Computed values

Crystal  Symmetry  Functional  Result
NbZrC2(10-14) surface  R-3m, No. 166  DFT-r2SCAN  electron work function 3.53 eV
Hg3TeS2  Cc, No. 9  r2SCAN+rVV10  ΔE_f -0.17 eV atom⁻¹
As2TeSe2  Pmn21, No. 31  DFT-HSE06  calculated minimum direct energy gap 2.45 eV
AlAsO3  R-3, No. 148  derived from diffusion Monte Carlo on cohesion (with LDA's fixed nodes) and from the RPA on formation and cohesion (on r2SCAN's orbitals)  RPA underestimation of the cohesive energy 0.23 eV atom⁻¹